Q: What does r2SCAN meta-GGA give for Fe2AgNaS4 [P21, #4]?
A: The maximum magnetic moment on an individual atom is 3.71 μ_B and the Js is 0.63 T.

Task: estimate the r2SCAN+rVV10 result for Nb2SeS2 [P21/m, #11] (remark: the magnetic order is undecided).
Answer: maximum magnetic moment on an individual atom 0.09 μ_B, Js 0.02 T, magnitude of the spin polarisation of the Fermi-level density of states 14 % and energy change from FM to the most stable non-FM ordering 3 meV per magnetic atom

As measured, MnGeO3 (orthorhombic, Pbca) has an ordered moment of 4.27 μB (for Mn, 1.1 K, Mn II site).
Q: What does r2SCAN meta-GGA give for MnGeO3 [P63/mmc, #194]?
A: The maximum magnetic moment on an individual atom is 4.25 μ_B, the Js is 0.00 T and the energy change from FM to the most stable non-FM ordering is -7 meV per magnetic atom.

Task: estimate the r2SCAN meta-GGA result for Zn3AgO4 [P42/mnm, #136].
Answer: maximum magnetic moment on an individual atom 0.35 μ_B, Js 0.00 T and energy change from FM to the most stable non-FM ordering -47 meV per magnetic atom

Q: What does r2SCAN+rVV10 give for VSb2Se7 [P-1, #2]?
A: The maximum magnetic moment on an individual atom is 1.31 μ_B, the Js is 0.00 T and the energy change from FM to the most stable non-FM ordering is -59 meV per magnetic atom.

Task: estimate the r2SCAN+rVV10 result for Mn2CsSbBr2 [P-42m, #111] (remark: the magnetic order is undecided).
Answer: maximum magnetic moment on an individual atom 4.33 μ_B, Js 0.05 T, magnitude of the spin polarisation of the Fermi-level density of states 78 % and energy change from FM to the most stable non-FM ordering -224 meV per magnetic atom

Task: estimate the r2SCAN+rVV10 result for CoMn3Sb5 [P63/mmc, #194].
Answer: maximum magnetic moment on an individual atom 4.05 μ_B, Js 0.76 T, magnitude of the spin polarisation of the Fermi-level density of states 24 % and energy change from FM to the most stable non-FM ordering 15 meV per magnetic atom

Task: estimate the r2SCAN+U result for TiCrCuO4 [P-1, #2] (remark: the magnetic order is undecided).
Answer: maximum magnetic moment on an individual atom 2.46 μ_B, Js 0.00 T and energy change from FM to the most stable non-FM ordering -2 meV per magnetic atom